Computed values

Crystal  System  Method  Remark  Energy relative to AbC AbC stacking [meV per unit cell]  Interlayer spacing between the facing atomic planes [Å]  Electrostatic potential step (vacuum above minus below) [mV]
HfSe2-supported SnSSe layer (S-Sn-Se upward) in AbC CaB registry  stacking listed bottom to top, anions in uppercase, layers strained to a common in-plane lattice constant  LDA  not checked against measurements; rough, as the gap is nearly or fully closed  91.85  3.547  276.0